Computed values

Task: estimate the HSE06 hybrid DFT result for CsPCl6 in F-43m.
Answer: V/N 35.6 A^3/atom